First-principles data

rutile TiO2 with 1 Mg_Ti and 1 V_O per 8-f.u. cell, lowest arrangement found, (001) film at -2% biaxial strain, space group Cm, the ideal rutile cell's axes a ≤ b, single domain at 0 K and fixed strain; r2SCAN+rVV10 with PBEsol's Born charges and ε∞ (remark: this method missed its lab check; the cell is polar, so this may be a frozen ferroelectric's response; undoped rutile TiO2 comes out much too soft); ⟨εs⟩: 70.2; static εr perpendicular to the film surface: 83.7; εa(0): 63.4; static κ along the b axis: 63.4; static dielectric constant along c: 83.7
bare ruthenium(0001), pyridine adsorbed, 1.01 nm² cell; RPBE//r2SCAN+rVV10 (remark: not checked against measurements); molecular adsorption energy (negative if bound): -0.61 eV
reactant complex of the gas-phase reaction Al(CH3CH(CH3)O)(CH3)2 + cyclo[NHSiH2NHSiH2] → Al(NHSiH2NHSiH2OCH(CH3)2)(CH3)2, singlet; second reactant: a molecular model of a silazane ring of two Si; surface modeled: silicon nitride; PW6B95-D3(BJ)//ωB97X-D3(BJ) (remark: not checked against measurements; a structure keeps a stray imaginary mode); ΔH(298 K) relative to separated reactants: -94.1 kJ mol⁻¹
amorphous In-Ga-Zn-O (In:Ga:Zn = 4:1:1), O atom (bonded to 3 In and 1 Ga; 3.53 Å from the defect) at interstitial H (charge -1; as a hydroxyl; nearest metals Zn at 2.5 Å, In at 2.8 Å, In at 2.8 Å, Ga at 3.0 Å and Ga at 3.1 Å); DFT-r2SCAN (remark: not checked against measurements; a learned potential made the glass; it may ionize in a larger cell; metals trap two of the electrons, and in HSE06 such forms are almost never as stable as charge +1; without the cell's charged background, about 0.2 eV higher per unit of positive charge; with the core hole its sign may differ); initial-state ΔBE(O 1s) vs. the O mean in the defect-free film: 0.08 eV; O 1s binding energy shift in the initial-state approximation, relative to the same atom without the defect: -0.12 eV
Si:HfO2, monoclinic P21/c, with Si on 6.25% of cation sites and uncompensated V_O on 1.56% of O sites, stress-free, one quasi-random Hf30Si2O63 cell; DFT (LDA) (remark: not checked against measurements); ΔE vs. Pca2_1: -46.6 meV per formula unit
N_O in amorphous In-Ga-Zn-O (In:Ga:Zn = 5:1:6); HSE06 (relaxed in HSE06) (remark: a learned potential made the glass; not checked against measurements, and a related check on crystals missed); standard deviation over sites of the effective correlation energy U: 0.51 eV
an isolated pair of neutral B and Na atoms, lowest electronic state found, relative to the separate atoms; scalar-relativistic PBE0 (remark: not checked against measurements); interatomic potential at 0.25 Å: 884.6 eV; interatomic potential at 0.3 Å: 627.1 eV; interatomic potential at 0.35 Å: 454.8 eV; interatomic potential at 0.4 Å: 331.5 eV; interatomic potential at 0.45 Å: 242.9 eV; interatomic potential at 0.5 Å: 179.5 eV
reaction Ir(C2H4)2(Cp)* → Ir(cyclo[CCHCHCHCH])(C2H4)2* + H* on Ir(211); harmonic transition-state theory on rev-vdW-DF2 (remark: this method missed its lab check on barriers; it probably has a faster way to split; no saddle was found on the path); log10 of the forward rate constant in s⁻¹ at 200 °C: 8.7; log10 of the forward rate constant in s⁻¹ at 300 °C: 9.7; log10 of the forward rate constant in s⁻¹ at 400 °C: 10.3; lg(k_rev/s⁻¹) at 300 °C, site-normalised, unit coverages: -10.5; log10 of the reactive sticking coefficient at 300 °C: 0.0
a-SiO2 with OH coverage of 4.1 nm⁻², surface O atom (bonded to Si, and to Si of the adsorbate; 0.4 Å below the adsorbate-free surface's top heavy atom) beside the adsorbed product of the step O-SiMe2(NMe2)* + H2O → O-SiMe2(OH)* + HNMe2 (earlier: SiMe2(NMe2)2 binds at O-H and loses NMe2 as HNMe2), coverage 0.69 per nm²; r2SCAN on r2SCAN+rVV10 geometries (remark: one small patch, and a learned potential made the glass; the surface is metastable, as it has a lower form; the product may have lower forms); Bader effective charge of oxygen in the ground state: -1.63 e; net Bader charge of the core-ionized oxygen atom, core-hole charge included: -0.90 e
beta-Si3N4 in P63/m, C on Si's site next to Ge on Si's site, charge 0, Cs symmetry, local vibrational mode: the 3rd highest of 4, in a phonon gap; DFT-r2SCAN (remark: its lab check passed, but had no case like this; may lie within the host's longitudinal optical band); harmonic frequency: 770 cm-1; harmonic LVM frequency (defect carbon as ¹³C instead of ¹²C): 761 cm-1
OH/H-terminated Si(100)-(2×1) (one of each per dimer, all OH on the same side of the dimer row), band of the Si-H stretch of SiH bonded to three Si (4 modes per cell), 1.2 nm² cell; DFT-PBEsol; intensity-weighted average harmonic wavenumber: 2092 cm-1
amorphous In-Ga-Zn-O (In:Ga:Zn = 2:1:3), Zn atom (bonded to 4 O; 3.64 Å from the defect) at interstitial H (charge -1; as H on metal; nearest metals Zn at 1.7 Å, In at 2.0 Å, Zn at 3.0 Å, In at 3.0 Å and Zn at 3.5 Å); HSE06 on r2SCAN geometries (remark: such values missed their lab check; a learned potential made the glass; usually not the lowest form at this charge); C_Q(⁶⁷Zn): -28.6 MHz
pristine α-Al2O3(0001), ordered monolayer of the thiol C6HF5S (R-SH → RS* + H*, R = pentafluorophenyl, H* on a surface anion), 2.04 molecules per nm², 2 per cell; BEEF-vdW on rev-vdW-DF2 geometries (remark: not checked against measurements; a surface atom has sunk, which raises the work function, and another form may be as low); grafting energy per molecule from the vapour onto the ungrafted surface (favourable when negative): -1.82 eV
the gas-phase dissociative ionization e⁻ + MoCl(OH) → Mo(OH)⁺ + Cl + 2 e⁻; PBE0-D3(BJ)//ωB97X-D3(BJ) (remark: not checked against measurements); thermochemical threshold Eth(0 K): 11.78 eV
gaseous IrHBr2; ωB97M(2)//PBE0-D3(BJ); EBS − ET (broken-symmetry singlet vs triplet): 18.4 kJ mol⁻¹
Σ5 (210)[001] symmetric tilt coincidence-site-lattice boundary in CsCl-type NiAl with P occupying the Ni site, one solute atom per 0.73 nm²; DFT-PBEsol (remark: not checked against measurements); segregation energy at the most stable site, relative to a substitutional site in bulk NiAl (negative = favorable segregation): -1.38 eV